Simulation summary

compound  symmetry  case  functional  result
monoclinic WO3  P21/c, monoclinic  cadmium-on-tungsten substitution (Cd(W)) (site 2 of 2), 1/8 substitution  r²SCAN  lattice parameter along the a axis 7.454 Å; b 7.835 Å; c 10.40 Å; ⟨d⟩ from the doped site to its 6 NNs 2.219 Å; change in cell volume per atom 2.530 %
Ti3Sn  Pm-3m  Sc substituting for Ti, 4.17% Sc  r²SCAN  lattice parameter along the a axis 4.168 Å; ⟨d⟩ from the doped site to its 12 NNs 2.997 Å; change in cell volume per atom 0.944 %
Nb3WV2C6  Pm, monoclinic  -  r²SCAN  lattice parameter along the a axis 5.363 Å; b 3.086 Å; c 7.508 Å
Cd7HgS7Se  Cm, monoclinic  aluminum-on-cadmium substitution (Al(Cd)) (site 4 of 5), 1/14 substitution  r²SCAN  lattice parameter along the a axis 13.60 Å; b 8.345 Å; c 9.945 Å; ⟨d⟩ from the doped site to its 4 NNs 2.304 Å; change in cell volume per atom -0.526 %